Calculated properties

Task: estimate the DFT-r2SCAN result for Al8Sr3Ba (R3m, #160).
Answer: nearest neighbours (Al–Al) 2.91 Å, nearest neighbours (Sr–Al) 3.42 Å and nearest neighbours (Ba–Al) 3.45 Å

Q: What does r2SCAN+U give for FeNi3La4O12 (P-1, #2)?
A: The nearest neighbours (Fe–O) is 1.94 Å, the nearest neighbours (Ni–O) is 1.94 Å and the nearest neighbours (La–O) is 2.42 Å.

Task: estimate the r2SCAN+rVV10 result for AgAcFr2Cl6 (Fm-3m, #225).
Answer: nearest neighbours (Ag–Cl) 2.70 Å, nearest neighbours (Ac–Cl) 2.84 Å and nearest neighbours (Fr–Cl) 3.92 Å

Task: estimate the DFT-r2SCAN result for Zr6Fe2In (Immm).
Answer: nearest neighbours (Fe–Fe) 2.45 Å, nearest neighbours (Zr–Fe) 2.61 Å, nearest neighbours (Fe–In) 2.92 Å and nearest neighbours (Zr–In) 2.99 Å

Q: What does r2SCAN+U give for VB2F8 (C2/c, #15)?
A: The nearest neighbours (B–F) is 1.34 Å and the nearest neighbours (V–F) is 2.09 Å.

Task: estimate the DFT-r2SCAN result for La8Ge5Bi (I-4).
Answer: nearest neighbours (La–Ge) 3.06 Å and nearest neighbours (La–Bi) 3.25 Å

Task: estimate the r2SCAN+rVV10 result for InSr5S6 (C2/m, #12).
Answer: nearest neighbours (In–S) 2.94 Å and nearest neighbours (Sr–S) 2.98 Å

Task: estimate the r2SCAN+rVV10 result for Bi2Nb (I4/mcm, #140).
Answer: nearest neighbours (Nb–Nb) 2.97 Å and nearest neighbours (Nb–Bi) 3.04 Å

Q: What does r2SCAN+rVV10 give for In10PtSe10 (Pbam, #55)?
A: The nearest neighbours (In–Se) is 2.52 Å and the nearest neighbours (Pt–In) is 2.61 Å.

Task: estimate the DFT-r2SCAN result for Ru5MgSc6 (Immm, #71).
Answer: nearest neighbours (Sc–Ru) 2.73 Å and nearest neighbours (Sc–Mg) 2.90 Å

Task: estimate the DFT-r2SCAN result for Zn3FeCr8Se16 (R3m).
Answer: nearest neighbours (Fe–Se) 2.44 Å, nearest neighbours (Zn–Se) 2.45 Å and nearest neighbours (Cr–Se) 2.54 Å

Task: estimate the DFT-r2SCAN result for Bi3AlHf2 (P-4m2, #115).
Answer: nearest neighbours (Al–Bi) 2.86 Å and nearest neighbours (Hf–Bi) 3.05 Å